DFT results

- aluminum arsenide (AlAs), Ti$_\text{Al}$, ground-state structure at each charge state q: HSE (remark: not checked against measurements) ΔE^f (q = 0, hydrostatic, ΔV/V$_{0}$ = -1.5%) 42 meV, ΔE^f (q = 0, hydrostatic, ΔV/V$_{0}$ = +1.5%) -41 meV, ΔE$_{f}$ at -2% biaxial strain in the (001) plane, lowest-energy defect orientation, q = 0 8 meV, ΔE$_{f}$ at +2% biaxial strain in the (001) plane, lowest-energy defect orientation, q = 0 -94 meV, ΔE$_{form}$ (-1% strain, uniaxial stress ∥ [110], q = 0, most stable orientation) 3 meV, ΔE$_{form}$ (+1% strain, uniaxial stress ∥ [110], q = 0, most stable orientation) -21 meV
- the third transition state in the aqueous cleavage of the Si-Ge bond of Si(GeH3)(OH)2-GeH3 (a cluster model of SiGe) by water, 2 further explicit waters, in pure water, associative path; at this point: H transfer: ωB97M-V/SMD//B3LYP-D4 IAO net charge q(Si) of the central atom 1.54 e, leaving-germanium IAO charge -0.09 e
- reaction Ti(N(CH3)2)2Cl2* → Ti(N(CH3)2)Cl2* + N(CH3)2* on Si-terminated C54-TiSi2(111) precovered with 8.8 Si per nm², slab cell with a surface area of 1.36 nm²: harmonic transition-state theory on rev-vdW-DF2 (remark: this method missed its lab check on clean surfaces' barriers; DFT didn't follow the whole path; may be too fast, as any rise to the separated fragments isn't counted) log10 of the rate constant of the forward reaction in s⁻¹ at 200 °C 9.0, log10 of the rate constant of the forward reaction in s⁻¹ at 300 °C 9.5, log10 of the rate constant of the forward reaction in s⁻¹ at 400 °C 9.9, log10 of the reactive sticking probability at 300 °C -2.8
- polar Pca2₁ Hf$_{0.5}$Zr$_{0.5}$O$_{2}$ with cation-site Al and anion-site H fractions of 6.25% and 3.12% respectively, zero stress, single Hf$_{15}$Zr$_{15}$Al$_{2}$O$_{62}$H$_{2}$ SQS cell, homogeneous polarization switching with polar and spacer layers interchanged: HSE06 on r2SCAN+rVV10 geometries (remark: the band's highest image may be no saddle) calculated band gap (at the transition state) 5.91 eV